Computed values

ScSeS [Pnma] | r²SCAN+rVV10 | volume: 24.2 Å³/atom